First-principles data

Crystal; Space group; System; Functional; Remark; Defect formation energy [eV]
NbW3S5Se3; P3m1; neutral W vacancy (site 3 of 3), 36-atom cell, from the pure elements; PET-OMat-S (machine-learned potential); doubtful: it includes the strain energy of another functional's geometry; 4.67
MnAu5Cu; P4/mmm; neutral Mn vacancy, 28-atom cell, from the pure elements; r2SCAN; doubtful: it includes the strain energy of another functional's geometry; 0.92
NiAu4Cu3 intermetallic; Pmmm; neutral V_Cu center (next to 8 Au, 2 Cu and 2 Ni), 32-site supercell, all Δμ = 0 relative to the elemental phases; SevenNet-0 (machine-learned potential); -; 0.47
PtPbAsO6; P312; neutral Li_i center, 27-site supercell, all Δμ = 0 relative to the elemental phases; optB88-vdW; doubtful: it includes the strain energy of another functional's geometry; -2.94